First-principles data

## 4H-SiC in P63mc, N on C's site next to a vacancy of Si, on the hexagonal site of C and the quasi-cubic site of Si, net spin 1 μB at charge -2 and 0 μB at charge -3
HISS results
mass-weighted displacement ΔQ between charge states -2 and -3: 0.79 amu^½ Å
maximum atomic displacement between charge states -2 and -3: 0.08 angstrom

## Ge(100)-(2×1):OH,H with one OH and one H per dimer and the OH groups aligned along one side of the row, reaction O-H* + ZrCp(NMe2)3 → O-Zr(C5H5)(NMe2)2* + HNMe2 (first ligand exchange), slab model with a 1.28 nm² lateral cell
RPBE//r2SCAN+rVV10 results
remark: not checked against measurements
energy of adsorption before reaction, with negative values for bound states: 0.41 eV
E_rxn (separated products vs. separated reactants): -0.56 eV
reaction energy at the most stable site found, from separated reactants to separated products: -0.75 eV
reaction energy from separated reactants to adsorbed products, before desorption: -0.05 eV
energy of desorption of the gaseous product: -0.51 eV

## tetragonal RuO2 (ruthenium(IV) oxide) in P42/mnm, tetragonal, Cl diffusing interstitially, kick-out configuration with Cl in place of O at the energy minimum, transport along the fastest axis [001]
PBEsol + harmonic transition-state theory on rescaled r2SCAN geometries and vibrations results
remark: not checked against measurements; run without spin, though r2SCAN would give the crystal moments; one saddle of the network is mostly a move of host atoms, with an assumed prefactor; an unconverged hop may be higher; most of the impurity would be trapped at vacancies, so a measured diffusivity would be lower; reaching this path from the most stable site may cost more
base-10 logarithm of the diffusivity D (m²/s) at 100 °C: -15.2
base-10 logarithm of the diffusivity D (m²/s) at 400 °C: -11.5
base-10 logarithm of the diffusivity D (m²/s) at 800 °C: -9.8
activation energy for diffusion from the Arrhenius slope at 400 °C: 0.61 eV
log10 of the diffusion pre-exponential factor D_0 (m²/s) at 400 °C: -7.0

## gaseous ZnEt(OMe), name: ethyl(methoxo)zinc
binary-encounter-Bethe (BEB) theory on G0W0 levels//ωB97X-D3(BJ) results
remark: not checked against measurements
k_iz (Maxwellian, T_e = 2 eV): 3.1e-16 m³/s
k_iz (Maxwellian, T_e = 3 eV): 2.6e-15 m³/s
k_iz (Maxwellian, T_e = 5 eV): 1.7e-14 m³/s
k_iz (Maxwellian, T_e = 10 eV): 9e-14 m³/s

## clean Ge(001)-2×1, reaction S (adatom) + Ge (top layer) → S (top layer) + Ge (adatom) (an adatom's exchange into the top layer), 2.56 nm² cell
r2SCAN+rVV10 results
remark: not checked against measurements
reaction energy ΔE: 0.63 eV
ΔE to the best-site product found: 0.07 eV

## bare TiN (100) substrate, Si atom (bonded to 2 H, and to N of the surface) of intact adsorbed SiH2, adsorbed at an areal density of 0.86/nm²
r2SCAN ΔSCF on r2SCAN+rVV10 geometries results
remark: its lab check passed, but had no case like this
E_B(Si 2p3/2) (E_F = 0, calibrated to one experimental line): 100.52 eV

## one V atom on free-standing monolayer 1H-MoSe2 with a vacancy of one Mo and all its six Se neighbours
r2SCAN+rVV10 results
remark: not checked against measurements; the top is a crossing of two electronic states; the empty opening is metastable; a trap on the path costs more to leave; leaving the opening costs more
cross-layer diffusion barrier starting at the landing site: 0.04 eV

## amorphous In-Zn-O with In:Zn = 1:1, O atom (bonded to 3 In and 1 Zn; 3.17 Å from the defect) at an O vacancy holding two H (charge +2; as one H on metal and a hydroxyl; the missing O was bonded to 3 In and 1 Zn; nearest metals Zn at 1.8 Å, In at 2.2 Å, In at 2.3 Å, In at 2.8 Å and In at 3.0 Å)
r2SCAN results
remark: such values missed their lab check; a learned potential made the glass; the sign means little, as η is near 1
oxygen-17 quadrupolar coupling C_Q: 1.95 MHz
asymmetry parameter η of the electric field gradient tensor: 0.95

## gaseous GeMe3Br, name: bromotrimethylgermane
binary-encounter-Bethe (BEB) theory on G0W0 levels//ωB97X-D3(BJ) results
remark: not checked against measurements
total electron-impact ionization cross section Q_ion(12 eV): 0.843 Å²
total electron-impact ionization cross section Q_ion(15 eV): 2.97 Å²
total electron-impact ionization cross section Q_ion(20 eV): 7.35 Å²
total electron-impact ionization cross section Q_ion(30 eV): 13.1 Å²
total electron-impact ionization cross section Q_ion(50 eV): 17.2 Å²
total electron-impact ionization cross section Q_ion(70 eV): 17.6 Å²

## cubic AlSb (aluminum antimonide) in F-43m, cubic, primary knock-on aluminum atom, E_recoil = 9.95 eV, single run, T = 0 K, N = 144 atoms, CN = 4 (Sb), PKA direction [0.27 -0.77 1], 48° off the PKA→Sb bond vector, impact parameter b = 1.1 Å to Al 4.2 Å ahead
r2SCAN molecular dynamics results
kinetic energy of the primary knock-on atom at 405.86 fs: 0.21 eV
kinetic energy of the primary knock-on atom at 610.39 fs: 0.21 eV

## Cu(dmap)2 adsorbed on Al-terminated θ-CuAl2(001), dmap: 1-dimethylamino-2-propoxide
RPBE//rev-vdW-DF2 results
remark: the same calculation in rev-vdW-DF2 missed its lab check on binding energies; a bond is so stretched that an adsorbate may be little more than its pieces
adsorption free energy in the harmonic approximation at 300 °C and 10 Pa: -0.74 eV
adsorption free energy in the harmonic approximation at 400 °C and 10 Pa: -0.43 eV

## Si0.5Ge0.5(100)-2×1:H (one per dimer atom) after H→F exchange at 4.9 per nm², recoil ejection of F from the surface, primary knock-on atom F in the topmost position, 1 F–Si bond to the slab, directed along the normal toward vacuum, 1.22 nm² cell, 0 K
r2SCAN results
d(F–Si) for the bond to the surface before the kick: 1.58 angstrom
pre-kick Bader charge of the kicked F: -0.84 e